Calculated properties

According to HSE06 hybrid DFT, the germanium-chlorine pair (Ge_Zr–Cl_O) in monoclinic ZrO2 (in its lowest form at each charge) (remark: it may have changed its form; not checked against measurements) has an ε(+1/-1) − E_VBM at -2% biaxial (001) strain of 4.277 eV.
According to HSE06 hybrid DFT, In on Hf's site next to interstitial H in monoclinic HfO2 (P21/c) (in its lowest form at each charge) (remark: the pair may not be bound; it may have changed its form; not checked against measurements) has an ε(0/-2) − E_VBM at -2% biaxial (001) strain of 4.431 eV.
According to HSE06 hybrid DFT, the sodium-sulfur pair (Na_i–S_O) in quartz (SiO2) (No. 154) (in its lowest form at each charge) (remark: the supercell may bias an open shell's anisotropy; depends on the cell's size; it may have changed its form; not checked against measurements) has an ε(0/-1) − E_VBM at -2% biaxial (001) strain of 5.453 eV.